Crystal  Symmetry  System  Method  Remark  E_form [eV atom⁻¹]
Pb3ZnSe4  P3m1  -  revTPSS  doubtful: it includes the strain energy of another functional's geometry  -0.37
Pb2SbVO6  Pmm2  -  PBEsol  -  -1.60
Mo3HfS8  P-6m2  -  PET-OMAD-S (machine-learned potential)  doubtful: it includes the strain energy of another functional's geometry  -1.04
Al3P2As  Imm2  -  r2SCAN  doubtful: it includes the strain energy of another functional's geometry  -0.71
TiAg3  Pm-3m  -  LDA  -  0.21
NaInH4  R-3m  -  revPBE  doubtful: it includes the strain energy of another functional's geometry  0.31
AuAg3In  R3m  -  r2SCAN  -  0.02
PbSnS2  P-1  -  PET-OMAD-S (machine-learned potential)  doubtful: it includes the strain energy of another functional's geometry  -0.51
Pb2ZrTiO4S2  I4mm  -  PBE  doubtful: it includes the strain energy of another functional's geometry  -1.93
Al2B2N3Sb  Cm  -  r2SCAN  doubtful: it includes the strain energy of another functional's geometry  -0.58
AlInO3  R-3c  -  SCAN  doubtful: it includes the strain energy of another functional's geometry  -2.55
RbTiOSe  Pmm2  -  LDA  -  -1.75
Pt2NI  P-4m2  -  r2SCAN  -  0.61
TaWN2  Pmm2  -  PBE  -  -0.62
LiGaBr4  Cmmm  -  LDA  -  -1.27
Cd2SSe  Cm  ordered Cm structure with 44% unlike-atom pairs  LDA  -  -0.61